## a free-standing (011) film of 10 cation layers cut from polar orthorhombic (Pca21) HfO2, polar axis c, bare
r2SCAN+rVV10 results
remark: not checked against measurements; it may have no barrier to the lower form; only metastable
fraction of the bulk polar displacement present at the slab centre, along the bulk polar direction: 65 %
abs. IP polar displacement, cations vs. anions, film center: 0.195 Å
relative cation–anion displacement at the centre of the film (positive for cations shifted towards the positive surface): 0.070 Å

## isolated slab with 5 metal-atom layers built from bulk ferroelectric Pca21 ZrO2 in the (111) orientation, polar axis c, with 1 × (Cl⁻ added on the positive face and H⁺ added on the negative face) per 46 Å² cell
r2SCAN+rVV10 results
remark: not checked against measurements
fraction of the bulk polar displacement present at the slab centre, along the bulk polar direction: 103 %
abs. IP polar displacement, cations vs. anions, film center: 0.237 Å
relative cation–anion displacement at the centre of the film (positive for cations shifted towards the positive surface): 0.181 Å

## a free-standing (0001) film of 2 cation layers cut from wurtzite (P63mc) ZnO, 2×2 cell, with 2 × (OH⁻ added on the positive face and H⁺ added on the negative face) per 36 Å² cell
r2SCAN+rVV10 results
remark: not checked against measurements
fraction of the bulk polar displacement present at the slab centre, along the bulk polar direction: 103 %
abs. IP polar displacement, cations vs. anions, film center: 0.035 Å
relative cation–anion displacement at the centre of the film (positive for cations shifted towards the positive surface): 0.640 Å

## a free-standing (111) film of 5 cation layers cut from polar orthorhombic (Pca21) Hf0.5Zr0.5O2, polar axis c, Hf and Zr in alternate planes, 1×2 cell, with 1 × (OH⁻ added on the positive face and H⁺ added on the negative face) per 91 Å² cell
r2SCAN+rVV10 results
remark: not checked against measurements
fraction of the bulk polar displacement present at the slab centre, along the bulk polar direction: 91 %
abs. IP polar displacement, cations vs. anions, film center: 0.234 Å
relative cation–anion displacement at the centre of the film (positive for cations shifted towards the positive surface): 0.121 Å

## a free-standing (0001) film of 10 cation layers cut from wurtzite (P63mc) GaN, 2×2 cell, with 3 × (F⁻ added on the positive face and H⁺ added on the negative face) per 35 Å² cell
r2SCAN+rVV10 results
remark: not checked against measurements
fraction of the bulk polar displacement present at the slab centre, along the bulk polar direction: 101 %
abs. IP polar displacement, cations vs. anions, film center: 0.000 Å
relative cation–anion displacement at the centre of the film (positive for cations shifted towards the positive surface): 0.647 Å

## (11-20)-cut slab of B4 (wurtzite, P63mc) AlN with 16 cationic layers and vacuum on both sides, bare
r2SCAN+rVV10 results
remark: not checked against measurements
fraction of the bulk polar displacement present at the slab centre, along the bulk polar direction: 100 %
abs. IP polar displacement, cations vs. anions, film center: 0.588 Å
mid-film cation–anion polar displacement (out-of-plane magnitude): 0.000 Å